{"compound": "reaction Ti(CH3CH(CH3)O)4* → Ti(CH3CH(CH3)O)3(CH3C(CH3)O)* + H* on Si-terminated C54-TiSi2(111) precovered with 17.6 Ti per nm²", "system": "periodic surface cell of 1.82 square nanometres", "method": "harmonic transition-state theory on rev-vdW-DF2", "remark": "this method missed its lab check on clean surfaces' barriers; an adsorbed state may be short-lived; the surface itself rearranges; only an estimate, as no saddle converged; may be too fast, as any rise to the separated fragments isn't counted", "log10(kf/s⁻¹) at 200 °C": 9.4, "log10(kf/s⁻¹) at 300 °C": 9.9, "log10(kf/s⁻¹) at 400 °C": 10.3}
{"compound": "amorphous multicomponent oxide with In, Ga and Zn cations in a mole ratio of 2:3:1", "system": "Ga atom (with a share of the trapped electrons; neighbours O at 1.84, 1.88 and 1.89 Å; nearest metal In at 2.63 Å; 4.05 Å from the defect) at interstitial H (charge -1; as a hydroxyl; nearest metals Zn at 2.3 Å, Zn at 2.4 Å, Ga at 2.5 Å, Ga at 2.6 Å and Zn at 2.7 Å)", "method": "LAK ΔSCF on r2SCAN geometries", "remark": "not checked against measurements; a learned potential made the glass; metals trap two of the electrons, and in HSE06 such forms are almost never as stable as charge +1; without the cell's charged background, about 0.2 eV higher per unit of positive charge", "Ga 2p core-level binding energy shift relative to the Ga average in the defect-free film [eV]": -0.62}
{"compound": "bare β-Si3N4(0001)", "system": "C atom (bonded to 3 H and C; 3.5 Å above the adsorbate-free surface's top heavy atom; one of 3 alike) of intact adsorbed Si(OEt)4, coverage 0.67 per nm²", "method": "r2SCAN ΔSCF on r2SCAN+rVV10 geometries", "remark": "not checked against measurements; the surface is metastable, as it has a lower form; partly dissociated, with a bond stretched by over 18%", "C 1s core-level shift (CLS) relative to C bonded to 3 H and C in gas-phase Si(OEt)4 [eV]": 0.39, "initial-state part of the C 1s shift (relative to C bonded to 3 H and C in gaseous Si(OEt)4) [eV]": 1.23, "final-state (screening) part of the C 1s shift (relative to C bonded to 3 H and C in gaseous Si(OEt)4) [eV]": -0.84}
{"compound": "pristine cobalt (0001) substrate", "system": "C atom (in C2H5; bonded to 3 H and C) of the adsorbed product of the step ZnEt* → Zn* + Et* (earlier: ZnEt2 dissociates at its bond to Et), coverage 1.19 × 10¹⁴ cm⁻²", "method": "r2SCAN on r2SCAN+rVV10 geometries", "remark": "the product may have lower forms", "Q_Bader of C (ground state) [e]": -0.02, "final-state Bader charge of C, including the core-hole charge [e]": -1.11, "screening electrons gained by the adsorbate with the core hole (Bader count, which overstates charge transfer)": 0.59}
{"compound": "cubic InP", "space_group": "#216", "system": "phosphorus-site silicon, charge 0, spin 1/2, about Cs symmetry, nucleus: Si with 4 In at 2.55 to 2.65 Å, part of the defect and with the most spin", "method": "hybrid DFT (HSE06)", "remark": "sensitive to the k-mesh; the isotropic part lacks core polarization", "²⁹Si A-tensor principal component of least magnitude [MHz]": 30.8, "²⁹Si A-tensor principal component of second-largest magnitude [MHz]": 31.2, "largest-magnitude principal value of the ²⁹Si hyperfine tensor [MHz]": -69.3}
{"compound": "amorphous In-Ga mixed oxide with a molar In-to-Ga ratio of 1:5", "system": "O atom (bonded to 3 Ga; 3.28 Å from the defect) at interstitial H (charge -1; as a hydroxyl; nearest metals Ga at 2.3 Å, Ga at 2.6 Å, In at 2.7 Å, Ga at 2.8 Å and Ga at 3.1 Å)", "method": "HSE06 on r2SCAN geometries", "remark": "such values missed their lab check; a learned potential made the glass; metals trap two of the electrons, and in HSE06 such forms are almost never as stable as charge +1", "C_Q(¹⁷O) [MHz]": 4.93}
{"compound": "hydroxylated monoclinic HfO2(-111), with 2.3 terminal OH and 2.3 bridging OH per nm²", "system": "reaction O-H* + O-SiCl3* → (O)2SiCl2* + HCl (later ligand exchange; following O-H* + SiCl4 → O-SiCl3* + HCl; the grafted Si is bonded to two O of the surface), 1.31 nm² cell", "method": "rev-vdW-DF2//r2SCAN+rVV10", "remark": "r2SCAN+rVV10 missed its lab check on barriers; other bonds change too; the forward barrier counts from a state in which a bond has already changed; the saddle may be that of another motion", "activation barrier from an intermediate [eV]": 1.13, "reverse barrier, transition-state energy minus that of an intermediate [eV]": 0.42}
{"compound": "Mn dopant at a twin boundary on the (21-31) plane of hcp ruthenium", "system": "taking the place of ruthenium atoms, 3.21 solute atoms per square nanometre", "method": "PBEsol + Landauer transport", "remark": "the same calculation in r2SCAN missed its lab check on pure metals' clean boundaries; the functionals differ widely on the added resistance; what a magnetic solute adds depends strongly on the functional; may not be converged", "solute-induced increase in specific grain boundary resistance [fΩ m²]": 0.049, "specific resistance [fΩ m²]": 0.816, "R̄ [%]": 55.1, "Landauer–Büttiker conductance per unit area [×10¹⁵ S/m²]": 0.6761}
{"compound": "surface step chd* → cyclo[CH2CHCHCHCHCH]* + H* on the Rh(111) surface carrying 3.0 preadsorbed CH2CHCH2 per nm²", "system": "1.01 nm² cell, chd: 1,3-cyclohexadiene", "method": "rev-vdW-DF2", "remark": "this method missed its lab check on clean surfaces' barriers; the layer rearranges into a higher form than its reference, and a lower one may exist; the barrier may be too high, as the path starts above the reactants' lowest state", "activation barrier relative to the adsorbed reactant [eV]": 0.33}
{"compound": "Ge(111):H with one H per top Ge", "system": "etch step (*Ge)SiH2(OH) + H(g) → *Ge• + SiH3(OH)(g) (H• breaking the last Si-Ge back bond, from the Si side), in-plane supercell area: 1.25 nm2", "method": "rev-vdW-DF2//r2SCAN+rVV10", "remark": "r2SCAN+rVV10 missed its lab check on barriers; no saddle was found; semilocal DFT tends to lower or remove radicals' barriers", "overall activation energy with desorption included, taken as the largest climb from any state to a later one [eV]": 0.22}
{"compound": "B2Hf", "space_group": "#191", "system": "boron-site iridium, chemical potentials bounded by the elemental phases or spontaneous vacancy formation, competing compounds not considered", "method": "RPBE on r2SCAN geometries", "remark": "not checked against measurements; may not be converged with the cell's size", "dissolution energy of Ir from bulk Ir (Hf-rich) [eV]": 3.11, "dissolution energy of Ir from bulk Ir (B-rich) [eV]": 4.57}
{"compound": "rhombohedral perovskite AlLaO3", "system": "oxygen-site nitrogen, charge +3, C1 symmetry, local vibrational mode: the 2nd highest of 3 found about its light atoms", "method": "DFT (r2SCAN)", "remark": "its lab check passed, but had no case like this", "Δω_harm (¹⁴N → ¹⁵N at the defect N) [cm^-1]": -5.9, "Δω_harm (¹⁶O → ¹⁸O at a nearby O site) [cm^-1]": -28.5}
{"compound": "the reaction Pt(CH3)(cod)* → Pt(cod)* + CH3* on Pt(111)", "system": "cod: 1,5-cyclooctadiene", "method": "rev-vdW-DF2", "remark": "this method puts whole depositions too far uphill", "reaction energy for separately adsorbed reactants and products [eV]": -0.84}
{"compound": "a Si vacancy near the interface of SiO2 on Si(001) (model 3)", "system": "4.9 Å into the Si from interface 1, at a site bonded to 4 Si, Fermi level at the VBM of Si, against Si", "method": "DFT (r2SCAN)", "remark": "one site in one model; a nearby site is lower; a lower state of another sort isn't counted; not checked against measurements", "E_f (q = -1) [eV]": 4.25}
{"compound": "N-decorated V_O near the interface between Al2O3 and Al0.25Ga0.75N(0001)", "system": "interface 1, Al0.25Ga0.75N (0001) (Ga face)/amorphous Al2O3, d = 0.8 Å into the Al2O3", "method": "TASK", "remark": "one site in one model; one charge is only metastable; the glass itself may hold the carrier; the same calculation in HSE06 missed its lab check", "thermodynamic charge-state transition energy (+3/+2) from the valence band top of Al0.25Ga0.75N [eV]": -0.38, "thermodynamic charge-state transition energy (+2/+1) from the valence band top of Al0.25Ga0.75N [eV]": -0.03}
{"compound": "non-crystalline La2O3", "system": "reaction La-O + NH3 → La-NH2 + H-O of one molecule with one La-O bond, single representative site, r(La–O) = 2.34 Å, 7 O on the attacked La, 4 La on the leaving O, angles to the bond 96°/102°/102°", "method": "r2SCAN+rVV10", "remark": "a learned potential made the glass; other bonds change too", "zero-point energy correction to the pre-reaction complex energy (relative to the free gas and the empty glass) [eV]": 0.10}
{"compound": "monolayer MoSe2", "system": "etch step ClF3(g) → ClF2 (near the surface, with no covalent bond to it) + F (on 1 Se), where the ClF2 is held as an anion (ClF3 breaking its Cl-F bond), lateral cell size: 1.51 nm²", "method": "transition-state theory on RPBE//r2SCAN+rVV10", "remark": "not checked against measurements", "log10 reaction rate (s⁻¹ per free site, from gas, 1 Torr, 25 °C)": 0.9, "log10 reaction rate (s⁻¹ per free site, from gas, 1 Torr, 250 °C)": 1.5, "log10 reaction rate (s⁻¹ per free site, from gas, 1 Torr, 600 °C)": 2.0}
{"compound": "α-cristobalite SiO2(101) with 4.9 single silanols per nm²", "system": "band of the rock of CH3 bonded to C (the 3rd highest in wavenumber of 5 such; one mode per cell) at the reacting site after the step O-HfCl3* + tBuOH → O-HfCl2(OtBu)* + HCl (earlier: HfCl4 binds at O-H and loses Cl as HCl), 1.6 nm² cell", "method": "r2SCAN+rVV10", "remark": "such values missed their lab check in r2SCAN+rVV10; the product may have lower forms", "ν̃_harm [cm^-1]": 957, "harmonic wavenumber with deuterium substituted for hydrogen [cm^-1]": 726}
{"compound": "elementary step SiH2I2* → SiH2I* + I* on the Si termination of tetragonal MoSi2(112) at 6.5 nm⁻² Br precoverage", "system": "periodic surface cell of 1.24 square nanometres", "method": "r2SCAN+rVV10//rev-vdW-DF2", "remark": "the same calculation in rev-vdW-DF2 missed its lab check on clean surfaces' barriers; the layer has a lower arrangement that the search missed; the barrier may be too high, as the path starts above the reactants' lowest state; the surface itself rearranges; the layer rearranges into a higher form than its reference, and a lower one may exist", "energy of the activated complex relative to the reactant in the gas phase [eV]": 1.91}
{"compound": "HfSSe(S-Hf-Se)/ZrS2, halfway between AbC AcB and AbC BaC, HfSSe on top and its atoms listed from the bottom", "system": "registry given bottom first, anions in caps, strained to a shared lattice constant a", "method": "HSE06-D3(BJ) on r2SCAN+rVV10 geometries", "remark": "not checked against measurements", "electrostatic potential jump from the vacuum below to the vacuum above [mV]": -26.6}
{"compound": "clean Si(001)-2x1, rebonded SB-stepped", "system": "reaction SnH4(g) → SnH3* + H* (dissociative adsorption) at the two atoms of the upper terrace's last dimer (bare Si and bare Si), 4.73 nm² simulation cell", "method": "r2SCAN+rVV10", "remark": "not checked against measurements; the steps were kept buckled, though a level form with spins is lower in some methods", "overall reaction energy, from the separated reactants to the product [eV]": -2.46}
{"compound": "CeO2", "space_group": "Fm-3m", "system": "fluorite-type structure, in tension along [100], other stresses relaxed", "method": "HSE06 on r2SCAN geometries", "remark": "past the first instability in r2SCAN; on a coarse k-mesh that may miss the band edges", "energy gap Eg at the strain of maximum r2SCAN stress [eV]": 0.44}
{"compound": "saddle point for H diffusing into ferromagnetic Ni(111)", "system": "the weakest-bound atom of a 10.5 H atoms/nm² adlayer (5 per cell), others kept on the surface, between its most stable site within 2.15 Å below the surface and that 2.15–4.3 Å deep", "method": "rev-vdW-DF2", "frequency ν of the softer of the two H vibrations perpendicular to the diffusion path, host held fixed [cm^-1]": 1647, "vibrational wavenumber of H in the frozen host (upper of two modes normal to the path) [cm^-1]": 1681}
{"compound": "AlP (F-43m) at a substitutional Se doping level of 3.8×10²⁰ cm⁻³ (P-site dopant fraction x = 1.56%)", "system": "neutral dopants arranged periodically, fixed undoped r2SCAN cell, without spin-orbit interaction", "method": "TASK on r2SCAN geometries", "remark": "not checked against measurements", "number of conduction electrons per impurity atom": 1}
{"compound": "reaction Ir(C2H4)2(acac)* + O* → Ir(C2H4)2* + CH3C(O)2CHC(CH3)O* on Ir(211) precovered with 7.7 O per nm²", "system": "1.82 nm² cell, acac: acetylacetonate", "method": "rev-vdW-DF2", "remark": "this method missed its lab check on clean surfaces' barriers; the barrier may be too high, as the path starts above the reactants' lowest state; the path may rise further; only an estimate, as no saddle converged", "transition-state energy relative to the separately adsorbed reactants [eV]": 2.58}
{"compound": "ZnO", "space_group": "P63mc", "system": "cleavage on the (0001) plane, wurtzite structure, cut between atomic planes 1.98 Å apart, with Zn outermost on one side and O on the other", "method": "DFT (r2SCAN)", "remark": "may depend on the slab's thickness; on a k-mesh that may miss the band edges", "calculated electronic band gap (cleaved without relaxation, surfaces far apart) [eV]": 0.00}
{"compound": "amorphous multicomponent oxide with In, Ga and Zn cations in a mole ratio of 3:1:2", "system": "O atom (neighbours Ga at 1.88 Å (which has 4 O), Zn at 1.94 Å (4 O), In at 2.13 Å (5 O), In at 2.39 Å (6 O)), sample 5, generated by quenching, no defect introduced, smeared by 1 eV, energy axis anchored to the peak position measured for ZnO", "method": "LAK with a full core hole on r2SCAN geometries", "remark": "such values missed their lab check; a learned potential made the glass", "O K-edge absorption onset at a cross section of 0.25 Mb [eV]": 532.29, "O K-edge XAS centroid (528–548 eV) [eV]": 538.76, "O K-edge XANES peak energy (peak 1 of 2) [eV]": 534.6, "energy of the 2nd of 2 maxima in the oxygen K-edge X-ray absorption spectrum [eV]": 537.9}
{"compound": "gaseous Hf(NMe2)3(SMe)⁻", "system": "doublet, anion of: tris(dimethylamido)(methanethiolato)hafnium", "method": "ωB97X-D3(BJ)", "remark": "the ion is at best metastable", "center-to-ligand d_min(Hf–N) [Å]": 2.086, "longest Hf(center)–N(ligand) distance [Å]": 2.104, "interatomic distance d(Hf-S) [Å]": 2.510, "narrowest N–Hf–N angle [°]": 99, "max. bond angle N-Hf-N [°]": 112, "smallest N–Hf–S bond angle [°]": 95}
{"compound": "theta-NTa", "space_group": "#187", "system": "migration of the W_Ta–V_Ta pair, path: the lowest for long-range travel along one line", "method": "DFT (r2SCAN)", "remark": "not checked against measurements", "migration barrier [eV]": 3.86}
{"compound": "the reactant complex of the gas-phase protolysis GaF3 + CH3C(O)OH → Ga(CH3C(O)O)F2 + HF", "system": "singlet", "method": "ωB97X-D3(BJ)", "r(Ga–F) of the scissile bond [Å]": 1.82, "Ga-F Mayer bond order (bond broken by the reaction)": 0.76, "r(H–O) of the scissile bond [Å]": 1.02, "H-O Mayer bond order (bond broken by the reaction)": 0.84, "d(Ga–O) for the bond formed by the reaction [Å]": 1.95, "Ga-O Mayer bond order (bond formed by the reaction)": 0.56}
{"compound": "amorphous In-Ga mixed oxide with a molar In-to-Ga ratio of 1:1", "system": "O atom (bonded to 2 In and 1 Ga; 2.74 Å from the defect) at an O vacancy holding one H (charge -1; as H on metal; the missing O was bonded to 4 In; nearest metals In at 2.0 Å, In at 2.1 Å, In at 2.3 Å, In at 2.4 Å and In at 3.8 Å)", "method": "DFT (r2SCAN)", "remark": "such values missed their lab check; a learned potential made the glass; it may ionize in a larger cell; metals trap two of the electrons, and in HSE06 such forms are almost never as stable as charge +1", "C_Q(¹⁷O) [MHz]": 5.71, "quadrupole asymmetry parameter η": 0.15}
{"compound": "O vacancy in amorphous Ga–Zn–O with a cation ratio Ga:Zn of 1:1", "system": "per-site values, averaged", "method": "r2SCAN + transition-state theory", "remark": "a learned potential made the glass; not checked against measurements; leaves out hops that are too fast for the theory, which lowers the mean", "log10 of the vacancy hop rate (s⁻¹), lowest-barrier hop, charge state +2, 250 °C": 5.3, "log10 of the vacancy hop rate (s⁻¹), lowest-barrier hop, charge state +2, 400 °C": 6.9}